When a Ti atom (bonded to 4 Br, and to O and 2 Ru of the surface) of intact adsorbed TiBr4 on (2×2)-O/Ru(0001) (0.25 ML, hcp hollow) (adsorbate coverage of 0.99 per nm²) is calculated with r2SCAN+rVV10 (remark: partly dissociated, with a bond stretched by over 18%; at best metastable, as a reacted form is lower; a bond of the surface opens), the minimum Ti–Br bond length is 2.38 Å, the longest Ti–Br bond is 2.86 Å, the r(Ti_ads–O_surf) is 1.82 Å, the shortest adsorbate–surface Ti–Ru distance is 2.63 Å, the length of the longest bond from titanium to surface ruthenium is 3.04 Å and the height above the topmost non-hydrogen atom of the adsorbate-free surface is 1.2 Å.